Simulation summary

formula	case	method	remark	result
amorphous oxide of In and Zn in the atomic ratio 1:2	Zn atom (bonded to 4 O; 3.53 Å from the defect) at interstitial H (charge -1; as a hydroxyl; nearest metals Zn at 2.4 Å, Zn at 2.5 Å, Zn at 2.5 Å, Zn at 2.5 Å and In at 3.1 Å)	r2SCAN meta-GGA	such values missed their lab check; a learned potential made the glass; it may ionize in a larger cell; metals trap two of the electrons, and in HSE06 such forms are almost never as stable as charge +1; includes a lasting rearrangement of the glass	zinc-67 quadrupolar coupling C_Q 24.6 MHz; quadrupolar asymmetry parameter ηQ 0.61
amorphous In-Ga-Zn-O (In:Ga:Zn = 10:1:1)	Zn atom (bonded to 4 O; 2.74 Å from the defect) at an O vacancy holding one H (charge -1; as H on metal; the missing O was bonded to 4 In; nearest metals In at 1.7 Å, In at 1.9 Å, In at 2.6 Å, In at 2.6 Å and In at 4.0 Å)	r2SCAN meta-GGA	such values missed their lab check; a learned potential made the glass; it may ionize in a larger cell; metals trap two of the electrons, and in HSE06 such forms are almost never as stable as charge +1	zinc-67 quadrupolar coupling C_Q -16.1 MHz; quadrupolar asymmetry parameter ηQ 0.44
amorphous oxide of In and Zn in the atomic ratio 1:1	Zn atom (bonded to 4 O; 2.33 Å from the defect) at interstitial H (charge -1; as a hydroxyl; nearest metals In at 2.2 Å, Zn at 2.3 Å, Zn at 2.3 Å, Zn at 2.5 Å and Zn at 2.8 Å)	LAK on r2SCAN geometries	such values missed their lab check; a learned potential made the glass; it may ionize in a larger cell; metals trap two of the electrons, and in HSE06 such forms are almost never as stable as charge +1	zinc-67 quadrupolar coupling C_Q 28.1 MHz
amorphous oxide of In and Zn in the atomic ratio 1:3	Zn atom (bonded to 4 O; to 5 O without the defect; 2.65 Å from the defect) at interstitial H (charge -1; as a hydroxyl; nearest metals Zn at 2.5 Å, Zn at 2.6 Å, Zn at 2.7 Å, Zn at 2.7 Å and Zn at 2.8 Å)	r2SCAN meta-GGA	such values missed their lab check; a learned potential made the glass; it may ionize in a larger cell; metals trap two of the electrons, and in HSE06 such forms are almost never as stable as charge +1; includes a lasting rearrangement of the glass	zinc-67 quadrupolar coupling C_Q 19.3 MHz; quadrupolar asymmetry parameter ηQ 0.89
amorphous oxide of Ga and Zn in the atomic ratio 1:5	Zn atom (neighbours O at 2.00, 2.01, 2.02 and 2.16 Å; H at 1.77 Å; nearest metal Zn at 2.92 Å; 1.77 Å from the defect) at interstitial H (charge -1; as H on metal; nearest metals Zn at 1.8 Å, Zn at 1.8 Å, Zn at 2.6 Å, Zn at 2.8 Å and Zn at 2.8 Å)	LAK on r2SCAN geometries	such values missed their lab check; a learned potential made the glass; usually not the lowest form at this charge	zinc-67 quadrupolar coupling C_Q -4.3 MHz; quadrupolar asymmetry parameter ηQ 0.53
low-density amorphous structure of InGaZnO4 at 5.53 grams per cubic centimetre	Zn atom (bonded to 4 O; 3.50 Å from the defect) at an O vacancy with one H 2.6 Å away (charge -1; as H on metal; the missing O was bonded to 2 In and 1 Zn; the metals nearest to the vacant site are In at 1.5 Å, In at 1.9 Å, Zn at 3.3 Å, Zn at 3.4 Å and Zn at 3.5 Å)	LAK on r2SCAN geometries	such values missed their lab check; a learned potential made the glass; the structure isn't a minimum in HSE06; metals trap two of the electrons, and in HSE06 such forms are almost never as stable as charge +1	zinc-67 quadrupolar coupling C_Q 28.4 MHz
amorphous In-Ga-Zn-O (In:Ga:Zn = 2:1:3)	Zn atom (bonded to 4 O; to 5 O without the defect; 2.52 Å from the defect) at an O vacancy (charge 0; the missing O was bonded to 2 In, 1 Ga and 1 Zn; nearest metals In at 2.3 Å, In at 2.4 Å, Zn at 2.5 Å, Ga at 3.0 Å and Zn at 3.2 Å)	LAK on r2SCAN geometries	such values missed their lab check; a learned potential made the glass	zinc-67 quadrupolar coupling C_Q -28.8 MHz
amorphous In-Ga-Zn oxide (In:Ga:Zn = 5:1:6)	Zn atom (bonded to 4 O; 3.66 Å from the defect) at an O vacancy (charge 0; the missing O was bonded to 3 In and 1 Zn; nearest metals Zn at 1.6 Å, In at 2.1 Å, In at 2.3 Å, In at 2.8 Å and In at 2.9 Å)	r2SCAN meta-GGA	such values missed their lab check; a learned potential made the glass; the sign means little, as η is near 1	zinc-67 quadrupolar coupling C_Q -17.5 MHz; quadrupolar asymmetry parameter ηQ 0.97
amorphous oxide of Ga and Zn in the atomic ratio 1:2	Zn atom (bonded to 4 O; 3.74 Å from the defect) at an O vacancy holding two H (charge +2; as one H on metal and a hydroxyl; the missing O was bonded to 1 Ga and 3 Zn; nearest metals Ga at 1.7 Å, Zn at 2.1 Å, Zn at 2.3 Å, Zn at 2.9 Å and Ga at 3.4 Å)	HSE06 on r2SCAN geometries	such values missed their lab check; a learned potential made the glass	zinc-67 quadrupolar coupling C_Q -17.9 MHz
amorphous In-Ga-Zn-O (In:Ga:Zn = 1:2:1)	Zn atom (bonded to 5 O; to 4 O without the defect; 3.60 Å from the defect) at interstitial H (charge -1; as a hydroxyl; nearest metals Ga at 2.5 Å, Ga at 2.5 Å, Ga at 2.8 Å, In at 2.8 Å and In at 3.0 Å)	HSE06 on r2SCAN geometries	such values missed their lab check; a learned potential made the glass; it may ionize in a larger cell; metals trap two of the electrons, and in HSE06 such forms are almost never as stable as charge +1; includes a lasting rearrangement of the glass	zinc-67 quadrupolar coupling C_Q 19.0 MHz
amorphous In-Ga-Zn-O (In:Ga:Zn = 1:1:4)	Zn atom (bonded to 3 O; to 4 O without the defect; 1.82 Å from the defect) at an O vacancy (charge 0; the missing O was bonded to 4 Zn; nearest metals Zn at 1.6 Å, Zn at 1.7 Å, Zn at 1.8 Å, Zn at 1.8 Å and Ga at 3.5 Å)	HSE06 on r2SCAN geometries	such values missed their lab check; a learned potential made the glass	zinc-67 quadrupolar coupling C_Q 15.1 MHz
amorphous In-Ga-Zn-O (In:Ga:Zn = 1:3:2)	Zn atom (bonded to 4 O at 1.94 to 2.10 Å), pristine structure from quench run 6	LAK on r2SCAN geometries	such values missed their lab check; a learned potential made the glass	zinc-67 quadrupolar coupling C_Q 36.2 MHz
amorphous Ga-Zn oxide (Ga:Zn = 1:1)	Zn atom (bonded to 4 O and 1 H; to 4 O without the defect; 2.09 Å from the defect) at interstitial H (charge -1; as H on metal; nearest metals Ga at 1.6 Å, Zn at 2.1 Å, Ga at 2.9 Å, Zn at 3.0 Å and Zn at 3.3 Å)	HSE06 on r2SCAN geometries	such values missed their lab check; a learned potential made the glass; usually not the lowest form at this charge	zinc-67 quadrupolar coupling C_Q -22.3 MHz
amorphous oxide of Ga and Zn in the atomic ratio 2:1	Zn atom (bonded to 4 O; 3.21 Å from the defect) at an O vacancy holding two H (charge +2; as one H on metal and a hydroxyl; the missing O was bonded to 2 Ga and 1 Zn; nearest metals Ga at 1.8 Å, Ga at 1.9 Å, Zn at 3.2 Å, Ga at 3.4 Å and Ga at 3.5 Å)	LAK on r2SCAN geometries	such values missed their lab check; a learned potential made the glass; the sign means little, as η is near 1	zinc-67 quadrupolar coupling C_Q 11.7 MHz
amorphous In-Ga-Zn-O (In:Ga:Zn = 3:2:1)	Zn atom (bonded to 5 O; 3.80 Å from the defect) at an O vacancy with one H 2.8 Å away (charge -1; as H on metal; the missing O was bonded to 4 In; the metals nearest to the vacant site are In at 1.7 Å, In at 2.0 Å, In at 2.2 Å, In at 2.4 Å and Ga at 3.4 Å)	HSE06 on r2SCAN geometries	such values missed their lab check; a learned potential made the glass; it may ionize in a larger cell; metals trap two of the electrons, and in HSE06 such forms are almost never as stable as charge +1	zinc-67 quadrupolar coupling C_Q 16.5 MHz
amorphous In-Ga-Zn-O (In:Ga:Zn = 1:3:6)	Zn atom (bonded to 5 O at 1.93 to 2.41 Å), pristine structure from quench run 6	LAK on r2SCAN geometries	such values missed their lab check; a learned potential made the glass	zinc-67 quadrupolar coupling C_Q 18.5 MHz
amorphous In-Ga-Zn-O (In:Ga:Zn = 2:1:2)	Zn atom (bonded to 4 O at 1.88 to 2.04 Å), pristine structure from quench run 5	LAK on r2SCAN geometries	such values missed their lab check; a learned potential made the glass	zinc-67 quadrupolar coupling C_Q 33.5 MHz
amorphous In-Ga-Zn oxide (In:Ga:Zn = 3:1:1)	Zn atom (bonded to 5 O; 3.93 Å from the defect) at an O vacancy (charge 0; the missing O was bonded to 2 In and 2 Zn; nearest metals In at 1.6 Å, In at 1.8 Å, Zn at 2.3 Å, Zn at 2.5 Å and Zn at 3.2 Å)	LAK on r2SCAN geometries	such values missed their lab check; a learned potential made the glass; includes a lasting rearrangement of the glass	zinc-67 quadrupolar coupling C_Q -16.2 MHz
amorphous oxide of In and Zn in the atomic ratio 2:1	Zn atom (bonded to 4 O; 2.47 Å from the defect) (the lower in coupling of 2 such) at interstitial H (charge -1; as a hydroxyl; nearest metals Zn at 2.4 Å, Zn at 2.5 Å, Zn at 2.5 Å, Zn at 2.6 Å and In at 3.0 Å)	HSE06 on r2SCAN geometries	such values missed their lab check; a learned potential made the glass; it may ionize in a larger cell; metals trap two of the electrons, and in HSE06 such forms are almost never as stable as charge +1	zinc-67 quadrupolar coupling C_Q -10.8 MHz
amorphous oxide of In and Zn in the atomic ratio 1:5	Zn atom (bonded to 4 O; 3.41 Å from the defect) at an O vacancy (charge 0; the missing O was bonded to 1 In and 3 Zn; nearest metals Zn at 1.6 Å, Zn at 2.1 Å, Zn at 2.3 Å, In at 2.6 Å and Zn at 3.3 Å)	HSE06 on r2SCAN geometries	such values missed their lab check; a learned potential made the glass	zinc-67 quadrupolar coupling C_Q 13.1 MHz
amorphous Ga-Zn oxide (Ga:Zn = 5:1)	Zn atom (bonded to 4 O; 3.75 Å from the defect) at interstitial H (charge -1; as a hydroxyl; nearest metals Ga at 2.5 Å, Zn at 2.5 Å, Ga at 2.6 Å, Ga at 2.7 Å and Ga at 2.9 Å)	HSE06 on r2SCAN geometries	such values missed their lab check; a learned potential made the glass; metals trap two of the electrons	zinc-67 quadrupolar coupling C_Q -22.6 MHz
amorphous In-Ga-Zn-O (In:Ga:Zn = 1:1:2)	Zn atom (bonded to 4 O; 3.39 Å from the defect) at interstitial H (charge -1; as a hydroxyl; nearest metals Zn at 2.5 Å, Zn at 2.5 Å, Zn at 2.7 Å, Ga at 2.8 Å and In at 3.1 Å)	r2SCAN meta-GGA	such values missed their lab check; a learned potential made the glass; it may ionize in a larger cell; metals trap two of the electrons, and in HSE06 such forms are almost never as stable as charge +1; includes a lasting rearrangement of the glass	zinc-67 quadrupolar coupling C_Q 20.0 MHz; quadrupolar asymmetry parameter ηQ 0.54
amorphous In-Zn oxide (In:Zn = 5:1)	Zn atom (bonded to 4 O at 1.93 to 1.98 Å), defect-free, quenched sample 7	r2SCAN with semicore states	such values missed their lab check; a learned potential made the glass	zinc-67 quadrupolar coupling C_Q 12.3 MHz